Crystal  Symmetry  Theory  Result
orthorhombic Sc4NiPt3  Pmmm  r2SCAN  states at the Fermi level 0.60 per eV per atom
tetragonal FePd12Sb3  P4/mmm  r2SCAN  sizes of spin moments (with spin-orbit coupling, Fe) 3.59 μB; net spin moment (with spin-orbit coupling) 4.12 μB per formula unit
monoclinic indium vanadate  C2/m  GW (G0W0@r²SCAN)  calculated band gap 5.24 eV
Na3CrTi2S6  C2/m  r2SCAN  net magnetic moment 0.08 μB/atom
rhombohedral TiSnS2  R-3m  r2SCAN  interband ε2 (3 eV) 5.5; interband ε2 (5 eV) 9.2
orthorhombic NaScCl4  Pbcn  r²SCAN+rVV10  hole mass (along b) 6.2 m_e; hole mass (along a) 6.5 m_e; hole mass (along c) 6.7 m_e
K3Sr2WO6  P-1  r²SCAN+U shifted to the HSE06 gap  refractive index at long wavelengths 1.92; electronic permittivity 3.70; refractive index at 589 nm 1.89; birefringence at long wavelengths 0.061; birefringence at 589 nm 0.099; onset of direct absorption at 1 per μm 1.76 eV
orthorhombic Na3OsN3  Cmcm  r2SCAN  volume 15.9 Å³/atom
bcc silver  -  r2SCAN  states at the Fermi level per eV per atom of its element (Ag 4d) 0.036
Nb2Co2Pd  P4/mbm  r2SCAN  mean Bader basin volume (Nb) 13.2 Å³; mean Bader basin volume (Co) 13.4 Å³; mean Bader basin volume (Pd) 18.0 Å³
Zr6AuBi  I4/mmm  r2SCAN  resistivity times mean free path along worst axis 22.3 ×10⁻¹⁶ Ω m²
orthorhombic NbRh6Zn5  Cmmm  r2SCAN  plasma frequency 3.99 eV; rms Fermi velocity 4.76 ×10⁵ m/s; resistivity times mean free path 16.0 ×10⁻¹⁶ Ω m²; lowest plasma frequency 3.43 eV; highest plasma frequency 4.79 eV; resistivity times mean free path along best axis 11.8 ×10⁻¹⁶ Ω m²